| compound | space group | system | theory | remark | ΔE relative to the P-6m2 ordered structure (33% unlike pairs) [meV per atom] |
|---|---|---|---|---|---|
| ordered AlSe0.5S0.5 | P-6m2 | P-6m2 order with 0% unlike pairs | rSCAN | doubtful: it includes the strain energy of another functional's geometry | -0.014 |